First-principles data

Ca3YLu2Ir6 [Cmmm]
functional: DFT (PBEsol)
V/N: 18.8 Å³ per atom

AuCrO₂ [Cmcm, orthorhombic]
functional: HSE06 hybrid DFT
V/N: 12.0 Å³ per atom

half-Heusler GePdTi, under biaxial strain of +1.5% in the (110) plane, other dimensions fixed
functional: vdW-DF-C09
calculated electronic band gap: 0.56 eV

AsGa₃N₂ [Cmc2₁, orthorhombic]
functional: HSE06 hybrid DFT
calculated electronic band gap: 2.33 eV

OsOCl2 [Immm]
functional: HSE06+D3(BJ)
formation energy: -0.68 eV atom⁻¹

Ca₂Se₃Y [C2/m, monoclinic]
functional: N12
density of states within about 0.4 eV of the Fermi energy: 0.247 states/eV per atom

TaAu2 [P6/mmm]
functional: PET-MAD-S 1.6 (machine-learned potential)
ω_max(Γ) of the simulation cell: 175.4 cm⁻¹

Ga₅PtZr [P4/mmm, tetragonal]
functional: PET-OMat-S (machine-learned potential)
C44: 31.16 GPa
isotropic Poisson ratio (VRH): 0.353
isotropic aggregate V_P: 4.186 km s⁻¹
S-wave velocity of the polycrystalline material: 1.995 km s⁻¹
Θ_D (elastic): 255.5 K